Simulation summary

## Ru2AlGe [Fm-3m]
r2SCAN meta-GGA results
calculated density: 9.44 g/cc
cohesion energy: 5.52 eV atom⁻¹
N(E$_{F}$): 0.462 per eV per atom

## LiCu$_{3}$N [Pm$\bar{3}$m]
r2SCAN meta-GGA results
calculated density: 6.12 g/cc
energy relative to competing phases: 289 meV per atom
cohesion energy: 3.48 eV atom⁻¹
N(E$_{F}$): 0.28 per eV per atom